Simulation summary

PBE0-D3(BJ)//ωB97X-D3(BJ) run on the gas-phase dissociative ionization e⁻ + InH(NH3) → In(NH3) + H⁺ + 2 e⁻ (remark: not checked against measurements) finished: thermochemical onset at 0 K = 16.09 eV
RPBE on rescaled r²SCAN geometries run on Ir (Fm-3m), unsupported (111) film with a thickness of 0.67 nm, made, slab of 3 atomic layers, ordered H adlayer (7.8 atoms/nm²) on the top surface, 300 K, transport along [10-1] (remark: not checked against measurements) finished: ballistic conductance per unit width for a Fermi level shift of -0.2 eV = 13.9 G₀/nm, ballistic conductance per unit width for a Fermi level shift of -0.1 eV = 13.5 G₀/nm, ballistic conductance per unit width for a Fermi level shift of +0.1 eV = 13.1 G₀/nm, ballistic conductance per unit width for a Fermi level shift of +0.2 eV = 13.5 G₀/nm